{"compound": "EuZrO2Cl2", "space_group": "P4mm", "method": "PBEsol", "volumetric mass density [g/cm³]": 5.734, "mean nearest-neighbor separation [Å]": 2.425, "cell parameter a [Å]": 3.745, "unit-cell edge length c [Å]": 7.145, "⟨d⟩ from the Zr site to its 4 NNs [Å]": 2.062}
{"compound": "monoclinic NbMoRu3Co3", "space_group": "Pm", "method": "PBE", "volumetric mass density [g/cm³]": 10.53, "mean nearest-neighbor separation [Å]": 2.586, "cell parameter a [Å]": 5.334, "lattice constant b [Å]": 4.267, "unit-cell edge length c [Å]": 5.335, "angle β between the conventional lattice vectors a and c [°]": 119.7}
{"compound": "RbTl2Bi", "space_group": "Fm-3m", "system": "+0.8% biaxial strain in the (001) plane", "method": "PBE", "volumetric mass density [g/cm³]": 8.149, "mean nearest-neighbor separation [Å]": 3.597, "shortest Bi–neighbor distance in the first coordination shell [Å]": 3.597, "d_max from Bi to its first coordination shell [Å]": 3.597, "out-of-plane strain ε_⊥ for the (001) orientation [%]": -1.059}
{"compound": "Li5TaS5", "space_group": "C2/m", "method": "PBE", "volumetric mass density [g/cm³]": 3.097, "mean nearest-neighbor separation [Å]": 2.439, "cell parameter a [Å]": 12.08, "lattice constant b [Å]": 4.891, "unit-cell edge length c [Å]": 7.208, "angle β between the conventional lattice vectors a and c [°]": 108.8}
{"compound": "cubic NiPt", "space_group": "Pm-3m", "method": "PBEsol", "volumetric mass density [g/cm³]": 16.54, "mean nearest-neighbor separation [Å]": 2.548, "cell parameter a [Å]": 2.943, "⟨d⟩ from the Ni site to its 8 NNs [Å]": 2.548}
{"compound": "tetragonal MgSn3O4", "space_group": "P4mm", "method": "rev-vdW-DF2", "volumetric mass density [g/cm³]": 5.148, "mean nearest-neighbor separation [Å]": 2.147, "cell parameter a [Å]": 3.870, "unit-cell edge length c [Å]": 9.574, "⟨d⟩ from the Mg site to its 4 NNs [Å]": 1.987}
{"compound": "orthorhombic AgCu3Au2Sn2", "space_group": "Amm2", "method": "PBE", "volumetric mass density [g/cm³]": 11.12, "mean nearest-neighbor separation [Å]": 2.797, "cell parameter a [Å]": 4.429, "lattice constant b [Å]": 6.074, "unit-cell edge length c [Å]": 10.32, "⟨d⟩ from the Au site to its 12 NNs [Å]": 2.909}
{"compound": "monoclinic Au2PbS3", "space_group": "Cc", "method": "PBE", "volumetric mass density [g/cm³]": 5.506, "mean nearest-neighbor separation [Å]": 2.377, "cell parameter a [Å]": 7.814, "lattice constant b [Å]": 16.05, "unit-cell edge length c [Å]": 6.709, "angle β between the conventional lattice vectors a and c [°]": 91.58}
{"compound": "rhombohedral Ti4CrFe2Co", "space_group": "R3m", "method": "PBE", "volumetric mass density [g/cm³]": 6.550, "mean nearest-neighbor separation [Å]": 2.553, "cell parameter a [Å]": 4.203, "unit-cell edge length c [Å]": 20.58, "⟨d⟩ from the Co site to its 14 NNs [Å]": 2.746}
{"compound": "HfSnTe4", "space_group": "P-4m2", "method": "PBEsol", "volumetric mass density [g/cm³]": 7.332, "mean nearest-neighbor separation [Å]": 2.906, "cell parameter a [Å]": 4.922, "unit-cell edge length c [Å]": 7.548, "⟨d⟩ from the Te site to its 2 NNs [Å]": 2.906}
{"compound": "trigonal TaMo2ReS8", "space_group": "P3m1", "method": "PBE+D3(BJ)", "volumetric mass density [g/cm³]": 6.432, "mean nearest-neighbor separation [Å]": 2.413, "cell parameter a [Å]": 3.201, "unit-cell edge length c [Å]": 23.72, "⟨d⟩ from the Ta site to its 6 NNs [Å]": 2.446}
{"compound": "tetragonal WTiO4", "space_group": "P-4m2", "method": "PBEsol", "volumetric mass density [g/cm³]": 8.439, "mean nearest-neighbor separation [Å]": 1.992, "cell parameter a [Å]": 3.439, "unit-cell edge length c [Å]": 4.920, "⟨d⟩ from the W site to its 4 NNs [Å]": 1.983}
{"compound": "trigonal Tl2CO", "space_group": "P3m1", "method": "PBE", "volumetric mass density [g/cm³]": 9.435, "mean nearest-neighbor separation [Å]": 2.302, "cell parameter a [Å]": 3.834, "unit-cell edge length c [Å]": 6.040, "⟨d⟩ from the Tl site to its 4 NNs [Å]": 2.327}
{"compound": "trigonal VTiSSe3", "space_group": "P3m1", "method": "rev-vdW-DF2", "volumetric mass density [g/cm³]": 5.104, "mean nearest-neighbor separation [Å]": 2.477, "cell parameter a [Å]": 3.405, "unit-cell edge length c [Å]": 11.92, "⟨d⟩ from the Ti site to its 6 NNs [Å]": 2.534}
{"compound": "cubic stannous oxide", "space_group": "Fm-3m", "method": "r2SCAN+rVV10", "volumetric mass density [g/cm³]": 6.907, "mean nearest-neighbor separation [Å]": 2.530, "cell parameter a [Å]": 5.060, "shortest Sn nearest-neighbor distance [Å]": 2.530, "measured": "SnO (P4/nmm): density = 6.45 g/cm³ (given as specific gravity)"}
{"compound": "MnPtSn", "space_group": "P42/mmc", "method": "r2SCAN", "volumetric mass density [g/cm³]": 10.05, "mean nearest-neighbor separation [Å]": 2.708, "cell parameter a [Å]": 4.312, "unit-cell edge length c [Å]": 6.555, "⟨d⟩ from the Sn site to its 10 NNs [Å]": 2.959}
{"compound": "hexagonal HfTaAlC", "space_group": "P63mc", "method": "r2SCAN", "volumetric mass density [g/cm³]": 10.85, "mean nearest-neighbor separation [Å]": 2.372}
{"compound": "tetragonal AlSc2N3", "space_group": "I4/mmm", "method": "PBE", "volumetric mass density [g/cm³]": 4.122, "mean nearest-neighbor separation [Å]": 2.102, "cell parameter a [Å]": 3.129, "unit-cell edge length c [Å]": 13.07, "⟨d⟩ from the Al site to its 6 NNs [Å]": 2.169}
{"compound": "monoclinic Sc4O3Te3", "space_group": "P2/m", "method": "PBE", "volumetric mass density [g/cm³]": 5.259, "mean nearest-neighbor separation [Å]": 2.410, "cell parameter a [Å]": 7.529, "lattice constant b [Å]": 3.450, "unit-cell edge length c [Å]": 7.870, "angle β between the conventional lattice vectors a and c [°]": 109.4}
{"compound": "tetragonal ZrAg2", "space_group": "I4/mmm", "method": "PBE", "volumetric mass density [g/cm³]": 8.839, "mean nearest-neighbor separation [Å]": 2.918, "cell parameter a [Å]": 3.569, "unit-cell edge length c [Å]": 9.055, "⟨d⟩ from the Zr site to its 10 NNs [Å]": 2.966}
{"compound": "body-centered cubic rubidium", "method": "r2SCAN", "volumetric mass density [g/cm³]": 1.500, "mean nearest-neighbor separation [Å]": 4.973, "cell parameter a [Å]": 5.742, "⟨d⟩ from the Rb site to its 8 NNs [Å]": 4.973, "measured": "density = 1.53 g/cm³ (cubic), a = 5.62 Å (bcc)"}
{"compound": "trigonal SbTaAs2Cl2", "space_group": "P3m1", "method": "PBE+D3(BJ)", "volumetric mass density [g/cm³]": 6.418, "mean nearest-neighbor separation [Å]": 2.684, "cell parameter a [Å]": 3.479, "unit-cell edge length c [Å]": 12.92, "⟨d⟩ from the Ta site to its 6 NNs [Å]": 2.592}
{"compound": "cubic MnAu", "space_group": "Pm-3m", "method": "PBEsol", "remark": "not the ground state", "volumetric mass density [g/cm³]": 13.16, "mean nearest-neighbor separation [Å]": 2.743, "cell parameter a [Å]": 3.168, "⟨d⟩ from the Au site to its 8 NNs [Å]": 2.743, "measured": "a = 3.255 Å (β, CsCl type)"}
{"compound": "hexagonal arsenic pentafluoride", "space_group": "P63/mmc", "method": "r2SCAN+D3(BJ)", "volumetric mass density [g/cm³]": 3.417, "mean nearest-neighbor separation [Å]": 1.698}
{"compound": "orthorhombic cobalt monoboride", "space_group": "Cmcm", "method": "PBE", "volumetric mass density [g/cm³]": 7.419, "mean nearest-neighbor separation [Å]": 1.959, "cell parameter a [Å]": 2.861, "lattice constant b [Å]": 7.191, "unit-cell edge length c [Å]": 3.036, "⟨d⟩ from the Co site to its 7 NNs [Å]": 2.115, "measured": "CoB (orthorhombic, Pnma): density = 7.25 g/cm³"}
{"compound": "rhombohedral C4Si", "space_group": "R-3m", "method": "PBEsol", "volumetric mass density [g/cm³]": 3.360, "mean nearest-neighbor separation [Å]": 1.605, "cell parameter a [Å]": 2.758, "unit-cell edge length c [Å]": 34.27, "⟨d⟩ from the C site to its 4 NNs [Å]": 1.676}
{"compound": "trigonal Ge2ScGaTe5", "space_group": "P3m1", "method": "rev-vdW-DF2", "volumetric mass density [g/cm³]": 5.948, "mean nearest-neighbor separation [Å]": 2.849, "cell parameter a [Å]": 4.120, "unit-cell edge length c [Å]": 17.05, "⟨d⟩ from the Sc site to its 6 NNs [Å]": 2.924}
{"compound": "tetragonal Ta2Nb2C3", "space_group": "I4/mmm", "method": "PBEsol", "volumetric mass density [g/cm³]": 11.23, "mean nearest-neighbor separation [Å]": 2.159, "cell parameter a [Å]": 4.411, "unit-cell edge length c [Å]": 8.875, "⟨d⟩ from the Ta site to its 5 NNs [Å]": 2.186}
{"compound": "PbCdSSe", "space_group": "Pmm2", "method": "PBEsol", "volumetric mass density [g/cm³]": 5.713, "mean nearest-neighbor separation [Å]": 2.646, "cell parameter a [Å]": 4.307, "lattice constant b [Å]": 4.525, "unit-cell edge length c [Å]": 6.423, "⟨d⟩ from the Pb site to its 4 NNs [Å]": 2.869}
{"compound": "Al2AsSb", "space_group": "P3m1", "method": "PBE", "volumetric mass density [g/cm³]": 3.882, "mean nearest-neighbor separation [Å]": 2.545, "cell parameter a [Å]": 4.219, "unit-cell edge length c [Å]": 6.955, "⟨d⟩ from the Al site to its 4 NNs [Å]": 2.594}
{"compound": "orthorhombic Cd4SSeTe2", "space_group": "Pmm2", "method": "PBE", "volumetric mass density [g/cm³]": 6.655, "mean nearest-neighbor separation [Å]": 2.833, "cell parameter a [Å]": 4.084, "lattice constant b [Å]": 5.915, "unit-cell edge length c [Å]": 8.428, "⟨d⟩ from the Cd site to its 6 NNs [Å]": 2.946}
{"compound": "tetragonal Pb3SnHf2O9", "space_group": "P4/mmm", "method": "PBEsol", "volumetric mass density [g/cm³]": 9.941, "mean nearest-neighbor separation [Å]": 2.212, "cell parameter a [Å]": 4.113, "unit-cell edge length c [Å]": 12.26, "⟨d⟩ from the Hf site to its 6 NNs [Å]": 2.056}